Computed values

Task: estimate the HSE06 result for N on C's site near the interface of nitrided SiO2 on the polar faces of 4H-SiC (1.4 Å into the 4H-SiC from interface 1, the Si face, (0001), of 4H-SiC against nitrided SiO2) (remark: one site in one model; shallow levels aren't counted).
Answer: stable charge with the Fermi level at the VBM of 4H-SiC 1 e and stable charge with the Fermi level at the CBM of 4H-SiC -1 e